Q: What does PBEsol ΔSCF on r2SCAN+rVV10 geometries give for an N atom (in C2H7InNO; bonded to 2 C and In, and to Zn of the surface) of the adsorbed product of the step O-In(NMe2)2* + H2O → O-In(NMe2)(OH)* + HNMe2 (earlier: In(NMe2)3 monomer binds at O-H and loses NMe2 as HNMe2) on hydroxylated wurtzite ZnO(0001), with 5.6 bridging OH per nm² (coverage 0.92 per nm²) (remark: its lab check passed, but had no case like this; the slab has an unscreened polarization field; the slab's own field lowers the top's lines by roughly 0.2 eV against the substrate's; the product may have lower forms)?
A: The core-level N 1s binding energy (from the vacuum level of the adsorbate-free surface, calibrated to one measured line) is 401.79 eV.

Task: estimate the HSE06 ΔSCF on r2SCAN+rVV10 geometries result for an N atom (in C2H6N; bonded to 2 C, and to Hf of the surface) of the adsorbed product of the step Ta(NMe2)5 → Ta(NMe2)4* + NMe2* on clean monoclinic HfO2(-111) surface (coverage 0.76 per nm²) (remark: its lab check passed, but had no case like this; the product may have lower forms).
Answer: core-level N 1s binding energy (from the vacuum level of the adsorbate-free surface, calibrated to one measured line) 402.18 eV

Q: What does RPBE ΔSCF on r2SCAN+rVV10 geometries give for an N atom (in C2H6N; bonded to 2 C, and to 2 Ta of the surface) of the adsorbed product of the step Hf(NMe2)4 → Hf(NMe2)3* + NMe2* on bare Ta(110) (coverage 0.81 per nm²) (remark: its lab check passed, but had no case like this; the product may have lower forms)?
A: The core-level N 1s binding energy (from the Fermi level, calibrated to one measured line) is 398.60 eV.

Task: estimate the PBEsol ΔSCF on r2SCAN+rVV10 geometries result for a surface N atom (bonded to 2 Si, and to C of the adsorbate; 0.3 Å below the adsorbate-free surface's top heavy atom; one of 2 alike) beside reacted hexafluoroacetylacetone (enol) (split into C5HF6O2 (on N and Si) and H (on N)) on bare β-Si3N4(0001) (coverage 0.67 per nm²) (remark: its lab check passed, but had no case like this; the surface is metastable, as it has a lower form; other products may be lower).
Answer: core-level N 1s binding energy (from the vacuum level of the adsorbate-free surface, calibrated to one measured line) 403.42 eV and core-level N 1s binding-energy shift (relative to the substrate's own line) 0.61 eV

Task: estimate the RPBE ΔSCF on r2SCAN+rVV10 geometries result for a surface N atom (bonded to 2 H and 3 Ti; donating an H bond to Cl, donating an H bond to N; 0.2 Å above the adsorbate-free surface's top heavy atom) beside intact adsorbed AlCl3 on (111) face of TiN with NH filling all positions of the missing next nitrogen layer (coverage 1.08 per nm²) (remark: its lab check passed, but had no case like this; an idealized termination; a bond of the surface opens).
Answer: core-level N 1s binding energy (from the Fermi level, calibrated to one measured line) 397.91 eV and core-level N 1s binding-energy shift (relative to the substrate's own line) 0.69 eV

Q: What does HSE06 ΔSCF on r2SCAN+rVV10 geometries give for an N atom (bonded to 2 C and Hf, and to Si of the surface) of intact adsorbed HfCp(NMe2)3 on F-terminated amorphous SiO2 (4.1 F nm⁻²) (coverage 0.69 per nm²) (remark: its lab check passed, but had no case like this; one small patch, and a learned potential made the glass; the surface is metastable, as it has a lower form)?
A: The core-level N 1s binding energy (from the vacuum level of the adsorbate-free surface, calibrated to one measured line) is 405.08 eV.

Task: estimate the HSE06 ΔSCF on r2SCAN+rVV10 geometries result for a surface N atom (bonded to 2 H and Si, and to C of the adsorbate; donating 2 H bonds to N; 0.6 Å below the adsorbate-free surface's top heavy atom) beside intact adsorbed MeCHO on amorphous Si2N2O with 1.7 NH2, 3.4 OH and 3.4 NH per nm² (coverage 0.85 per nm²) (remark: its lab check passed, but had no case like this; one small patch, and a learned potential made the glass; the surface is metastable, as it has a lower form; at best metastable, as a reacted form is lower).
Answer: core-level N 1s binding energy (from the vacuum level of the adsorbate-free surface, calibrated to one measured line) 404.90 eV and core-level N 1s binding-energy shift (relative to the substrate's own line) 2.64 eV

Task: estimate the HSE06 ΔSCF on r2SCAN+rVV10 geometries result for an N atom (in C10H24N3W; bonded to C and W, and to Al of the surface) of reacted W(NtBu)2(NMe2)2 (split into C10H24N3W (on Al and N) and C2H6N (on Al)) on bare (10-10) face of AlN (coverage 0.59 per nm²) (remark: its lab check passed, but had no case like this; other products may be lower).
Answer: core-level N 1s binding energy (from the vacuum level of the adsorbate-free surface, calibrated to one measured line) 402.61 eV and core-level N 1s binding-energy shift (relative to the substrate's own line) 1.49 eV

Task: estimate the PBEsol ΔSCF on r2SCAN+rVV10 geometries result for an N atom (bonded to 2 C and Zr; N-C 1.45 to 1.46 Å, N-Zr 2.08 Å) of intact adsorbed Zr(NEtMe)4 on bare Cu(111) surface (coverage 0.67 per nm²) (remark: its lab check passed, but had no case like this; the hole is probably overscreened in this small cell; a charge-transfer final state, so the main line may lie higher).
Answer: core-level N 1s binding energy (from the Fermi level, calibrated to one measured line) 397.97 eV

Task: estimate the r2SCAN ΔSCF on r2SCAN+rVV10 geometries result for an N atom (in C2H6N; bonded to 2 C, and to Si of the surface) of reacted Sn(NMe2)4 (split into C6H18FN3Sn (with F from the slab, with no bond to the surface) and C2H6N (on Si)) on (2×1)-reconstructed Si(100) surface with each dimer atom capped by one F (coverage 0.85 per nm²) (remark: its lab check passed, but had no case like this; other products may be lower).
Answer: core-level N 1s binding energy (from the vacuum level of the adsorbate-free surface, calibrated to one measured line) 404.02 eV

Q: What does PBEsol ΔSCF on r2SCAN+rVV10 geometries give for an N atom (bonded to 2 H and C, and to Al of the surface; donating an H bond to O) of intact adsorbed aniline on bare alpha-Al2O3 (1-102) (coverage 0.82 per nm²)?
A: The core-level N 1s binding energy (from the vacuum level of the adsorbate-free surface, calibrated to one measured line) is 405.81 eV.

Task: estimate the HSE06 ΔSCF on r2SCAN+rVV10 geometries result for an N atom (in C9H24HfN3; bonded to 2 C and Hf; one of 2 alike) of the adsorbed product of the step O-H* + Hf(NEtMe)4 → O-Hf(NEtMe)3* + HNEtMe on hydroxylated m-ZrO2(-111) with 2.3 terminal OH, 2.3 bridging OH and 2.3 H2O per nm² (coverage 0.75 per nm²) (remark: its lab check passed, but had no case like this; the product may have lower forms).
Answer: core-level N 1s binding energy (from the vacuum level of the adsorbate-free surface, calibrated to one measured line) 402.04 eV